{"formula": "OH-terminated α-cristobalite SiO2(101) bearing 4.9 single Si–OH groups per square nanometer", "case": "C atom (in C13H17O4Zr; bonded to H, O and 2 C; one of 2 alike) of the adsorbed product of the step O-Zr(MeCp)2(OMe)* + O3 → O-Zr(MeCp)(OMe)(MeCpO3)* (earlier: Zr(MeCp)2Me(OMe) binds at O-H and loses Me as CH4), surface coverage 0.61 nm⁻²", "xc": "r2SCAN ΔSCF on r2SCAN+rVV10 geometries", "remark": "not checked against measurements; the product may have lower forms", "core-level C 1s binding-energy shift (relative to C bonded to H, 2 C and Zr in gaseous Zr(MeCp)2Me(OMe), a mean over 4 such atoms) [eV]": 2.46, "initial-state part of the C 1s shift (relative to C bonded to H, 2 C and Zr in gaseous Zr(MeCp)2Me(OMe), a mean over 4 such atoms) [eV]": 2.59, "final-state (screening) part of the C 1s shift (relative to C bonded to H, 2 C and Zr in gaseous Zr(MeCp)2Me(OMe), a mean over 4 such atoms) [eV]": -0.13}
{"formula": "a-Si3N4 carrying 4.3 F and 4.3 NH per square nanometre", "case": "C atom (in CO; bonded to O, and to N and Si of the surface) of reacted CO (inserted into a surface Si-N bond), surface coverage 0.86 nm⁻²", "xc": "HSE06 ΔSCF on r2SCAN+rVV10 geometries", "remark": "not checked against measurements; one small patch, and a learned potential made the glass; the surface is metastable, as it has a lower form; other products may be lower; less sure, as electrons probably drifted into a level that the hole pulls down", "C 1s core-level shift (CLS) from the line of C bound to O in gas-phase CO [eV]": -4.45}